DFT results

lanthanum-doped ZrO$_{2}$, monoclinic P21/c polymorph, 6.25% cation-site substitution, 1.56% of O sites vacant as compensation, 0% biaxial strain relative to the polar phase's (111) plane, lowest-energy orientation for this phase, one Zr$_{30}$La$_{2}$O$_{63}$ SQS cell
functional: HSE06 on r2SCAN+rVV10 geometries
remark: not checked against measurements; the monoclinic phase is strongly distorted
highest occupied energy level vs. that of the ferroelectric Pca2_1 film, aligned on the anions: -0.07 eV
E$_{CBM}$ − E$_{CBM}$(polar Pca21 film), aligned at the anions: -0.08 eV

scandium-doped tetragonal HfO$_{2}$ (space group P42/nmc) with Sc on 12.5% of its cation sites and compensating vacancies on 3.12% of its O sites, 0% biaxial strain relative to the polar phase's (111) plane, lowest-energy orientation for this phase, one Hf$_{28}$Sc$_{4}$O$_{62}$ SQS cell
functional: HSE06 on r2SCAN+rVV10 geometries
remark: not checked against measurements; the tetragonal cell is distorted, and is tetragonal only on average
highest occupied energy level vs. that of the ferroelectric Pca2_1 film, aligned on the anions: -0.06 eV
E$_{CBM}$ − E$_{CBM}$(polar Pca21 film), aligned at the anions: 0.48 eV

polar Pca2₁ phase of HfO$_{2}$ with 12.5 cat.% Al and compensating vacancies on 3.12% of O sites, 0% biaxial strain relative to the polar phase's (001) plane, lowest-energy orientation for this phase, one Hf$_{28}$Al$_{4}$O$_{62}$ SQS cell
functional: HSE06 on r2SCAN+rVV10 geometries
remark: not checked against measurements; a more distorted form of the stress-free polar phase is lower
highest occupied energy level vs. that of the ferroelectric Pca2_1 film, aligned on the anions: 0.00 eV
E$_{CBM}$ − E$_{CBM}$(polar Pca21 film), aligned at the anions: 0.00 eV

polar orthorhombic ZrO$_{2}$ with Sn substituting for 6.25% of the cations, +2% biaxial strain relative to the polar phase's (001) plane, lowest-energy orientation for this phase, one Zr$_{30}$Sn$_{2}$O$_{64}$ SQS cell
functional: HSE06 on r2SCAN+rVV10 geometries
remark: not checked against measurements
highest occupied energy level vs. that of the ferroelectric Pca2_1 film, aligned on the anions: -0.02 eV
E$_{CBM}$ − E$_{CBM}$(polar Pca21 film), aligned at the anions: 0.02 eV

undoped tetragonal ZrO$_{2}$ (P42/nmc) with charge-uncompensated vacancies on 1.56% of O sites, in-plane lattice fixed to that of the (001)-oriented polar phase under 0% biaxial strain, own lowest-energy orientation, Zr$_{32}$O$_{63}$ supercell
functional: HSE06 on r2SCAN+rVV10 geometries
remark: not checked against measurements
highest occupied energy level vs. that of the ferroelectric Pca2_1 film, aligned on the anions: 0.20 eV
E$_{CBM}$ − E$_{CBM}$(polar Pca21 film), aligned at the anions: 0.15 eV

Y,Nb co-doped antipolar orthorhombic Pbca HfO$_{2}$ with 6.25% Y and 6.25% Nb on the cation sites, -2% biaxial strain relative to the polar phase's (001) plane, lowest-energy orientation for this phase, one Hf$_{28}$Y$_{2}$Nb$_{2}$O$_{64}$ SQS cell
functional: HSE06 on r2SCAN+rVV10 geometries
remark: not checked against measurements
highest occupied energy level vs. that of the ferroelectric Pca2_1 film, aligned on the anions: -0.15 eV
E$_{CBM}$ − E$_{CBM}$(polar Pca21 film), aligned at the anions: -0.15 eV

barium-doped tetragonal Hf$_{0.5}$Zr$_{0.5}$O$_{2}$ (space group P42/nmc) with Ba on 3.12% of its cation sites and compensating vacancies on 1.56% of its O sites, -2% biaxial strain relative to the polar phase's (111) plane, lowest-energy orientation for this phase, one Zr$_{16}$Hf$_{15}$BaO$_{63}$ SQS cell
functional: HSE06 on r2SCAN+rVV10 geometries
remark: not checked against measurements; the tetragonal cell is distorted, and is tetragonal only on average
highest occupied energy level vs. that of the ferroelectric Pca2_1 film, aligned on the anions: -0.01 eV
E$_{CBM}$ − E$_{CBM}$(polar Pca21 film), aligned at the anions: 0.22 eV

tetragonal (P42/nmc) ZrO2 with uncompensated vacancies on 3.12% of the O sites, clamped to the polar phase's (111) plane at +2% biaxial strain, in its own lowest orientation, Zr32O62 cell
functional: HSE06 on r2SCAN+rVV10 geometries
remark: not checked against measurements
highest occupied energy level vs. that of the ferroelectric Pca2_1 film, aligned on the anions: 0.39 eV
E$_{CBM}$ − E$_{CBM}$(polar Pca21 film), aligned at the anions: 0.17 eV

antipolar orthorhombic (Pbca) ZrO$_{2}$ doped with 6.25 cat.% Mg, charge-compensated by oxygen vacancies on 3.12% of the O sites, 0% biaxial strain relative to the polar phase's (111) plane, lowest-energy orientation for this phase, one Zr$_{30}$Mg$_{2}$O$_{62}$ SQS cell
functional: HSE06 on r2SCAN+rVV10 geometries
remark: not checked against measurements
highest occupied energy level vs. that of the ferroelectric Pca2_1 film, aligned on the anions: -0.14 eV
E$_{CBM}$ − E$_{CBM}$(polar Pca21 film), aligned at the anions: -0.16 eV

neodymium-doped ZrO$_{2}$, monoclinic P21/c polymorph, 6.25% cation-site substitution, 1.56% of O sites vacant as compensation, 0% biaxial strain relative to the polar phase's (111) plane, lowest-energy orientation for this phase, one Zr$_{30}$Nd$_{2}$O$_{63}$ SQS cell
functional: HSE06 on r2SCAN+rVV10 geometries
remark: not checked against measurements; 4f levels left out
highest occupied energy level vs. that of the ferroelectric Pca2_1 film, aligned on the anions: -0.15 eV
E$_{CBM}$ − E$_{CBM}$(polar Pca21 film), aligned at the anions: -0.15 eV

polar orthorhombic ZrO$_{2}$ with Ce substituting for 12.5% of the cations, 0% biaxial strain relative to the polar phase's (001) plane, lowest-energy orientation for this phase, one Zr$_{28}$Ce$_{4}$O$_{64}$ SQS cell
functional: HSE06 on r2SCAN+rVV10 geometries
remark: not checked against measurements
highest occupied energy level vs. that of the ferroelectric Pca2_1 film, aligned on the anions: 0.00 eV
E$_{CBM}$ − E$_{CBM}$(polar Pca21 film), aligned at the anions: 0.00 eV

gadolinium-doped HfO$_{2}$, monoclinic P21/c polymorph, 12.5% cation-site substitution, 3.12% of O sites vacant as compensation, +2% biaxial strain relative to the polar phase's (111) plane, lowest-energy orientation for this phase, one Hf$_{28}$Gd$_{4}$O$_{62}$ SQS cell
functional: HSE06 on r2SCAN+rVV10 geometries
remark: not checked against measurements; 4f levels left out
highest occupied energy level vs. that of the ferroelectric Pca2_1 film, aligned on the anions: -0.14 eV
E$_{CBM}$ − E$_{CBM}$(polar Pca21 film), aligned at the anions: -0.16 eV

polar orthorhombic (Pca21) HfO2 with Be on 3.12% of the cation sites and compensating vacancies on 1.56% of the O sites, clamped to the polar phase's (111) plane at -2% biaxial strain, in its own lowest orientation, one quasi-random Hf31BeO63 cell
functional: HSE06 on r2SCAN+rVV10 geometries
remark: not checked against measurements
highest occupied energy level vs. that of the ferroelectric Pca2_1 film, aligned on the anions: 0.00 eV
E$_{CBM}$ − E$_{CBM}$(polar Pca21 film), aligned at the anions: 0.00 eV

tetragonal P42/nmc HfO$_{2}$ with Ti substituting 12.5% of the cations, -2% biaxial strain relative to the polar phase's (111) plane, lowest-energy orientation for this phase, one Hf$_{28}$Ti$_{4}$O$_{64}$ SQS cell
functional: HSE06 on r2SCAN+rVV10 geometries
remark: not checked against measurements; the tetragonal cell is distorted, and is tetragonal only on average
highest occupied energy level vs. that of the ferroelectric Pca2_1 film, aligned on the anions: -0.09 eV
E$_{CBM}$ − E$_{CBM}$(polar Pca21 film), aligned at the anions: -0.07 eV

calcium-doped tetragonal HfO$_{2}$ (space group P42/nmc) with Ca on 6.25% of its cation sites and compensating vacancies on 3.12% of its O sites, -2% biaxial strain relative to the polar phase's (111) plane, lowest-energy orientation for this phase, one Hf$_{30}$Ca$_{2}$O$_{62}$ SQS cell
functional: HSE06 on r2SCAN+rVV10 geometries
remark: not checked against measurements; the tetragonal cell is distorted, and is tetragonal only on average
highest occupied energy level vs. that of the ferroelectric Pca2_1 film, aligned on the anions: 0.04 eV
E$_{CBM}$ − E$_{CBM}$(polar Pca21 film), aligned at the anions: 0.59 eV

polar orthorhombic Hf$_{0.5}$Zr$_{0.5}$O$_{2}$ (space group Pca2_1) with 6.25% of the cations replaced by La and 6.25% by Ta, -2% biaxial strain relative to the polar phase's (001) plane, lowest-energy orientation for this phase, one Hf$_{14}$Zr$_{14}$La$_{2}$Ta$_{2}$O$_{64}$ SQS cell
functional: HSE06 on r2SCAN+rVV10 geometries
remark: not checked against measurements
highest occupied energy level vs. that of the ferroelectric Pca2_1 film, aligned on the anions: -0.05 eV
E$_{CBM}$ − E$_{CBM}$(polar Pca21 film), aligned at the anions: -0.06 eV

polar o-phase of ZrO$_{2}$ (Pca2₁), epitaxially strained to the (011) plane of the polar phase at +2% biaxial strain, in its own lowest-energy orientation
functional: HSE06 on r2SCAN+rVV10 geometries
remark: not checked against measurements
highest occupied energy level vs. that of the ferroelectric Pca2_1 film, aligned on the anions: 0.00 eV
E$_{CBM}$ − E$_{CBM}$(polar Pca21 film), aligned at the anions: 0.00 eV

strontium-doped Hf$_{0.5}$Zr$_{0.5}$O$_{2}$, monoclinic P21/c polymorph, 6.25% cation-site substitution, 3.12% of O sites vacant as compensation, +2% biaxial strain relative to the polar phase's (111) plane, lowest-energy orientation for this phase, one Hf$_{15}$Zr$_{15}$Sr$_{2}$O$_{62}$ SQS cell
functional: HSE06 on r2SCAN+rVV10 geometries
remark: not checked against measurements
highest occupied energy level vs. that of the ferroelectric Pca2_1 film, aligned on the anions: -0.16 eV
E$_{CBM}$ − E$_{CBM}$(polar Pca21 film), aligned at the anions: 0.01 eV

antipolar orthorhombic (Pbca) HfO$_{2}$ doped with 6.25 cat.% In, charge-compensated by oxygen vacancies on 1.56% of the O sites, -2% biaxial strain relative to the polar phase's (001) plane, lowest-energy orientation for this phase, one Hf$_{30}$In$_{2}$O$_{63}$ SQS cell
functional: HSE06 on r2SCAN+rVV10 geometries
remark: not checked against measurements
highest occupied energy level vs. that of the ferroelectric Pca2_1 film, aligned on the anions: -0.15 eV
E$_{CBM}$ − E$_{CBM}$(polar Pca21 film), aligned at the anions: 0.02 eV

Y,Ta co-doped antipolar orthorhombic Pbca Hf$_{0.5}$Zr$_{0.5}$O$_{2}$ with 6.25% Y and 6.25% Ta on the cation sites, 0% biaxial strain relative to the polar phase's (001) plane, lowest-energy orientation for this phase, one Hf$_{14}$Zr$_{14}$Y$_{2}$Ta$_{2}$O$_{64}$ SQS cell
functional: HSE06 on r2SCAN+rVV10 geometries
remark: not checked against measurements
highest occupied energy level vs. that of the ferroelectric Pca2_1 film, aligned on the anions: -0.12 eV
E$_{CBM}$ − E$_{CBM}$(polar Pca21 film), aligned at the anions: -0.11 eV

yttrium-doped tetragonal HfO$_{2}$ (space group P42/nmc) with Y on 6.25% of its cation sites and compensating vacancies on 1.56% of its O sites, -3% biaxial strain relative to the polar phase's (111) plane, lowest-energy orientation for this phase, one Hf$_{30}$Y$_{2}$O$_{63}$ SQS cell
functional: HSE06 on r2SCAN+rVV10 geometries
remark: not checked against measurements; the tetragonal cell is distorted, and is tetragonal only on average
highest occupied energy level vs. that of the ferroelectric Pca2_1 film, aligned on the anions: -0.07 eV
E$_{CBM}$ − E$_{CBM}$(polar Pca21 film), aligned at the anions: 0.53 eV